Computed values

According to r²SCAN+rVV10, a shorted capacitor of wurtzite Al0.67Sc0.33N (0001) between Mo(110) electrodes (8 cation planes thick, ordered alloy with zigzag chains of the rarer cation, bcc Mo strained to fit the film, single domain, with Y in place of all the outermost cations at its top interface, polarized away from the top interface) (remark: not checked against measurements; carriers spilled into the film in r2SCAN+rVV10, so barriers and fields reflect a pinned band edge, not the interface) has an out-of-plane polarization P_z of the film's central structure, evaluated at zero field with the nonpolar layered hexagonal phase as the reference of 115.2 μC cm⁻² and an electric displacement D at the film center of 121.0 μC cm⁻².
At the RPBE//rev-vdW-DF2 level, Ti(CH₃CH(CH₃)O)4(g) + 2 SiH₃CH₃(g) → TiSi₂(s) + 4 CH₃C(CH₃)O↑ + 4 H₂↑ + 2 CH₄↑ (remark: this method missed its lab check, putting depositions too far uphill) shows a reaction energy (electronic) of 3.74 eV, a Δ_rG at 200 °C, p_i = 1 bar for every gas of -1.55 eV, a Δ_rG at 300 °C, p_i = 1 bar for every gas of -2.51 eV and a Δ_rG at 400 °C, p_i = 1 bar for every gas of -3.48 eV.
According to r2SCAN, interstitial V in amorphous TiB₂ (relaxed from the largest voids, mean over sites) (remark: a learned potential made the glass) has a net atomic charge of V at its resting site from Bader analysis of 0.98 e, a Bader volume of V at its equilibrium site of 10.1 Å³, a V magnetic moment at the energy minimum of 0.2 μB and a shortest V–X distance (X = any atom), relaxed geometry of 2.08 Å.
According to r2SCAN, an O atom (bonded to 2 In and 2 Zn; 2.60 Å from the defect) at interstitial H (charge -1; as H on metal; nearest metals Zn at 1.7 Å, In at 2.0 Å, Zn at 2.5 Å, Zn at 3.2 Å and In at 3.3 Å) in amorphous In-Zn oxide (In:Zn = 5:1) (remark: such values missed their lab check; a learned potential made the glass; usually not the lowest form at this charge) has a ¹⁷O quadrupolar coupling constant C_Q of -1.41 MHz and an asymmetry parameter of the nuclear quadrupole interaction of 0.53.